CoIrCuGe (F-43m)
functional: r²SCAN
average spin moment per Co atom including induced moments: 1.2 Bohr magnetons

ScVRh4Ga2 (P4/mmm)
functional: r²SCAN
average spin moment per V atom including induced moments: 1.79 Bohr magnetons

NbNiZn₂ (I4/mmm)
functional: r²SCAN
average spin moment per Ni atom including induced moments: 0.66 Bohr magnetons

LaMg₂MnN₄ (Pmn2₁)
functional: r²SCAN
average spin moment per Mn atom including induced moments: 2 Bohr magnetons

Ba₃NbF₁₀ (Cmcm)
functional: r²SCAN
average spin moment per Nb atom including induced moments: 1 Bohr magnetons

Cs2RbTiF6 (P-1)
functional: r2SCAN+U
average spin moment per Ti atom including induced moments: 1 Bohr magnetons

Ti3Fe4Ge2Si2 (Immm)
functional: r²SCAN
average spin moment per Fe atom including induced moments: 1.9 Bohr magnetons

Sr₃BiO₆ (R-3)
functional: r²SCAN
average spin moment per O atom including induced moments: 0.17 Bohr magnetons

VCrP₂ (P-3m1)
functional: r²SCAN
average spin moment per V atom including induced moments: 1.16 Bohr magnetons
average spin moment per Cr atom including induced moments: 2.46 Bohr magnetons

CuMg₂Cl₆ (C2/m)
functional: r2SCAN+U+rVV10
average spin moment per Cu atom including induced moments: 1 Bohr magnetons

NiIr₂Pt (P4mm)
functional: r²SCAN
average spin moment per Ni atom including induced moments: 0.55 Bohr magnetons

Ba₂YMoO₆ (P2₁/c)
functional: r2SCAN+U
average spin moment per Mo atom including induced moments: 1 Bohr magnetons

AgPbF₄ (I4/mcm)
functional: r²SCAN
average spin moment per Ag atom including induced moments: 1 Bohr magnetons

La2NiO4 (I4/mmm)
functional: r²SCAN
average spin moment per Ni atom including induced moments: 1.81 Bohr magnetons

SrCaIrO₆ (P-31c)
functional: r²SCAN
average spin moment per Ir atom including induced moments: 0.98 Bohr magnetons

EuAu2Si2 (I4/mmm)
functional: r2SCAN+U
average spin moment per Eu atom including induced moments: 7.04 Bohr magnetons